compound; case; theory; Cu 2p3/2 XPS peak position on a Fermi-referenced binding-energy scale calibrated with one measured line [eV]; Cu 2p3/2 core-level shift with respect to the substrate line [eV]
pristine copper (111) substrate; "surface Cu atom (bonded to 9 Cu, and to N of the adsorbate; 0.1 Å above the adsorbate-free surface's top heavy atom; one of 2 alike) beside intact adsorbed N2H4, adsorbed at a surface density of 1.14 × 10¹⁴ per cm²"; PBEsol ΔSCF on r2SCAN+rVV10 geometries; 932.55; -0.26